tetragonal Ti₃Ru₂Pt (space group P4/mmm, #123); MACE-MPA-0 (machine-learned potential); bulk modulus B 190 GPa
tetragonal NpOs₂Si₂ (space group I4/mmm, #139); MACE-MPA-0 (machine-learned potential); bulk modulus B 166 GPa
hexagonal Ti₂Se (space group P6₃/mmc, #194), in the Hf₂Se lattice; r2SCAN meta-GGA; bulk modulus B 51 GPa
tetragonal LuCuSn₂ (space group P4/nmm, #129); DFT (PBEsol); bulk modulus B 79 GPa